Computed values

## Ir(hfac)(CO)2 adsorbed on Ir(211) precovered with 1.1 hfac per nm², 1.82 nm² cell, hfac: hexafluoroacetylacetonate
rev-vdW-DF2 results
nearest-neighbor distance from adsorbate Ir to surface Ir: 2.54 Å
shortest C–Ir bond length between adsorbate and surface: 2.06 Å
shortest O–Ir bond length between adsorbate and surface: 2.00 Å
longest Ir-C bond length in the adsorbate: 2.16 Å
longest C-O bond length in the adsorbate: 1.35 Å
longest intra-adsorbate C-C bond length: 1.56 Å